Simulation summary

HSE06 on r2SCAN+rVV10 geometries predicts that a (100) superlattice of rutile TiO2 and HfO2 (5 and 1 cation planes in turn, stress-free, space group P2) (remark: not checked against measurements; the rutile cell can't hold a distortion that may lower it) has a calculated E_gap of 3.55 eV.